amorphous HfO2 with 6.7 OH per nm², inhibitor layer of HCOOH (bound by HCOOH + OH* → CHO2* + H2O), 1.19 nm² cell, 0.8 molecules per nm² / r²SCAN+rVV10 (remark: one patch of a glass that a learned potential made) / highest occupied level of the slab relative to vacuum: -5.60 eV / E_CBM − E_vac of the slab: -1.33 eV
low-cristobalite SiO2(101) carrying 4.9 single silanol (≡Si–OH) sites per nm², etch step (*O)2HfF2 + H2O(g) → (*O)HfF2(OH) + *OH (H2O breaking the Hf-O back bond; once the site has reacted with 1 HF; Hf in place of the reacting Si atom; the site also has a dative bond to *OH), 1.63 nm² surface cell / r²SCAN+rVV10 / highest occupied level of the slab relative to the vacuum level before reaction: -8.31 eV / position of the slab's lowest empty level prior to reaction, with the vacuum level set to zero: -1.82 eV / Δμ_⊥ per cell (initial surface → adsorbed products, outward positive): 0.41 e Å
(100)-oriented Si0.5Ge0.5 with a 2×1 surface whose dimer atoms each carry one H, etch step (*Si)SiF3 + HF(g) → *SiH + SiF4(g) (HF breaking the last Si-Si back bond; once the site has reacted with 2 HF), 1.22 nm² cell, at the silicon atom that initially has bonds of 1.58, 1.59 and 1.59 Å to fluorine and 2.33 Å to silicon and loses the 2.33 Å bond / r²SCAN+rVV10 (remark: its k-points omit Γ, so the gap may be too wide; may include the relief of strain in an etched pit; one random arrangement of the alloy) / top of the slab's occupied states relative to vacuum at the end of the step, with any evolved gas removed: -5.07 eV / lowest unoccupied orbital energy ε_LUMO of the slab relative to E_vac (post-step, any volatile product removed): -3.25 eV
Si(100)-(2×1), with one H on each dimer atom, after replacing 3.4 H per nm² by Br, 1.18 nm² cell / r²SCAN+rVV10 (remark: this method missed its lab check on level shifts) / valence band maximum of the slab relative to vacuum: -5.85 eV / E_LUMO − E_vac of the slab: -4.46 eV
GaN(10-10), with one OH on each top Ga and one H on each top N, etch step *Ga + *OH + HI(g) → *Ga-I + H2O(g) (HI turning OH into H2O), 0.99 nm² cell / r²SCAN+rVV10 / highest occupied level of the slab relative to the vacuum level before reaction: -6.52 eV / position of the slab's lowest empty level prior to reaction, with the vacuum level set to zero: -3.64 eV / top of the slab's occupied states relative to vacuum at the end of the step, with any evolved gas removed: -6.75 eV / lowest unoccupied orbital energy ε_LUMO of the slab relative to E_vac (post-step, any volatile product removed): -3.86 eV
Cu2O(100) with bridging OH at an areal density of 5.6/nm², standing in for copper's native oxide, 1.43 nm² supercell / HSE06-D3(BJ)//r²SCAN+rVV10 / highest occupied level of the slab relative to vacuum: -4.89 eV / E_CBM − E_vac of the slab: -2.50 eV
β-phase Si3N4 (0001) surface functionalized with NH2 at 6.0 groups/nm² and NH at 6.0 groups/nm², etch step (*N)2ZrF2 + H2O(g) → (*N)ZrF2(OH) + *NH (H2O breaking the Zr-N back bond; once the site has reacted with 1 HF; Zr in place of the reacting Si atom; the site also has a dative bond to *NH; the site also has a dative bond to *NH2), 1.50 nm² surface cell / r²SCAN+rVV10 / highest occupied level of the slab relative to the vacuum level before reaction: -4.74 eV / position of the slab's lowest empty level prior to reaction, with the vacuum level set to zero: -0.93 eV / Δμ_⊥ per cell (initial surface → adsorbed products, outward positive): -0.21 e Å
initially adsorbate-free monoclinic ZrO2(-111) after uptake of 10.5 HCl per nm², 1.33 nm² surface cell / HSE06//r²SCAN+rVV10 (remark: a rebuilt layer, which a real surface needn't reach) / valence band maximum of the slab relative to vacuum: -7.67 eV / E_LUMO − E_vac of the slab: -3.14 eV
H-Ge(100) surface (2×1, 1 H on each dimer atom), etch step (*Ge)2(*GeH)GeH + CF2(g) → (*Ge)2GeH-CF2-*GeH (CF2 inserting into the Ge-Ge dimer bond), 1.28 nm² surface cell / r²SCAN+rVV10 (remark: its k-points omit Γ, so the gap may be too wide) / highest occupied level of the slab relative to the vacuum level before reaction: -4.92 eV / position of the slab's lowest empty level prior to reaction, with the vacuum level set to zero: -3.54 eV
1L MoS2, adsorbed hydrogen at an areal density of 11.5 atoms/nm², 1.40 nm² surface cell / HSE06//r²SCAN+rVV10 (remark: a rebuilt layer, which a real surface needn't reach) / valence band maximum of the slab relative to vacuum: -4.83 eV / E_LUMO − E_vac of the slab: -4.02 eV
bare (100)-oriented MgO substrate, etch step *MgBr + HBr(g) → *MgBr-Br + H (on 1 O) (HBr splitting its H-Br bond; once the site has reacted with 1 HBr), 1.41 nm² surface cell / r²SCAN+rVV10 / highest occupied level of the slab relative to the vacuum level before reaction: -6.17 eV / position of the slab's lowest empty level prior to reaction, with the vacuum level set to zero: -2.29 eV